Simulation summary

PBEsol run on LuTiSi [P4/nmm] finished: resistivity times mean free path, ρλ (along c) = 36.32 10⁻¹⁶ Ω m²
PBEsol run on AgAuIn2Zr8 [C2/m], (001) in-plane biaxial strain of +1% finished: density of states within about 0.4 eV of the Fermi level = 0.923 states/eV per atom, mean in-plane stress, positive in tension = 1.220 GPa
PBEsol run on Hg6S5Se [Pmm2] finished: volume = 26 Å³/atom
PBEsol run on MnSe4SnTl2 [I-42m] finished: hole mass (harmonic mean over directions) = 0.557 m_e, shear modulus (Hill average) = 14.09 GPa, Young's modulus (Hill average) = 36.61 GPa, highest zone-centre vibration of the computed cell = 242.8 cm⁻¹, Poisson's ratio (Hill average) = 0.299, longitudinal speed of sound in a polycrystal = 2.628 km/s